| Crystal | Space group | System | Functional | Remark | Result |
|---|---|---|---|---|---|
| intermetallic MgScGa | P31m | Sn dopant on a Ga site (next to 6 Mg and 3 Sc), 1 of 9 replaced | r²SCAN | - | density of states N(E) averaged over approximately EF ± 0.4 eV 0.507 states/eV per atom |
| Nb2Ti2CN3 | P4/mmm | neutral antisite N on the C sublattice, 32-atom supercell | r²SCAN | - | density of states N(E) averaged over approximately EF ± 0.4 eV 0.438 states/eV per atom |
| nickel tin telluride (Ni2SnTe2) | P6_3/mmc | atomically thin sheet, 1L | TM | doubtful: it includes the strain energy of another functional's geometry | heat of formation -0.27 eV per atom |
| intermetallic VW | Pm-3m | - | AM05 | - | density of states N(E) averaged over approximately EF ± 0.4 eV 0.906 states/eV per atom |
| GaBa2AsO | P-1 | neutral Ga monovacancy, 30-atom supercell | r²SCAN | - | average outward movement of the atoms coordinating the defect site 1.252 Å; largest host-atom relaxation distance 1.256 Å |
| SrZn5 | P6/mmm | In substituting for Zn (6-fold site), 1 in 30 | r²SCAN | - | substitution energy 0.22 eV |
| Nb2MoCo | Fm-3m | (110) surface, 4.4 Å film | HISS | - | computed Eg 0.00 eV |
| indium vanadate | Pnc2 | neutral vanadium monovacancy, 24-atom supercell | HSE06 | - | computed HOMO-LUMO energy gap ΔEHL 0.671 eV; M_tot per cell 5 Bohr magnetons; highest spin magnetic moment among all atomic sites 0.775 Bohr magnetons |
| ruthenium copper oxide (RuCuO4) | - | thin film exposing the (010) face, t_film ≈ 9 Å, surface ∥ parent {100}_tet, Se replacing the outermost O | HSE06 | - | density of states N(E) averaged over approximately EF ± 0.2 eV 0.215 states/eV per atom |
| magnesium silver indium selenide (Mg2AgInSe4) | Cm | - | PBEsol | - | Hill-averaged shear modulus GH 13.39 GPa; modulus of elasticity (Hill average) 36.59 GPa; ν (Hill average) 0.366; polycrystalline longitudinal sound velocity 3.721 km s⁻¹; S-wave velocity of the polycrystalline material 1.711 km s⁻¹; Debye temperature ΘD from the average sound velocity 192.2 K |
| magnesium scandium hafnium nitride (MgSc6HfN8) | C2/m | neutral Sc monovacancy (site 1 of 3), 48-atom supercell | PBEsol | - | computed widest gap in the density of states around EF 0.558 eV; computed HOMO-LUMO energy gap ΔEHL 0.000 eV |
| Al8C3N4 | R-3m | Mg dopant on an Al site (next to 3 C), 1 of 24 replaced | HSE06 | - | substitution energy 3.49 eV |
| intermetallic CaLa2Ag5Au | Amm2 | - | vdW-DF2 | doubtful: it includes the strain energy of another functional's geometry | energy relative to the composition-weighted average of CaLa2Ag6 and CaLa2Au6 in their P6/mmm forms -13.20 meV per atom |
| B1 niobium monocarbide | - | Mn dopant on a Nb site, 1 of 16 replaced | HSE06 | doubtful | M_tot per cell 2.973 Bohr magnetons |
| MnAl2Ge | Cmcm | - | PBEsol+SOC | - | net magnetization 0.09 μB/atom |
| hafnium tin selenide (HfSn2Se6) | P-31m | atomically thin sheet, 2-layer slab | rev-vdW-DF2 | - | computed minimum direct band gap 0.433 eV |